DFT results

Compound & System & Method & Remark & net spin magnetic moment in charge state +2 [μB] & Shortest Si–Hf separation across the vacancy, charge state +2 [angstrom] \\
\hline
HfSiO₄/Si(001) interface with a nearby oxygen vacancy & depth 7.4 Å in the amorphous HfSiO₄ from interface 2, the bottom (001) face of Si against HfSiO₄, site with 1 Hf + 1 Si neighbours & HSE06 hybrid DFT & one site in one model & 0.00 & 5.24 \\